Calculated properties

| formula | system | method | remark | ¹⁷O quadrupole coupling C_Q (eQV_zz/h) [MHz] |
|---|---|---|---|---|
| InGaZnO$_{4}$ quenched into the amorphous state at 3 K ps⁻¹ | O atom (bonded to 2 Ga and 1 Zn; 3.92 Å from the defect) at an O vacancy holding one H (charge +1; as H on metal; the missing O was bonded to 2 In and 1 Zn; nearest metals Zn at 2.1 Å, In at 2.1 Å, In at 2.1 Å, Ga at 3.0 Å and Zn at 3.5 Å) | LAK on r2SCAN geometries | such values missed their lab check; a learned potential made the glass; the sign means little, as η is near 1 | -4.50 |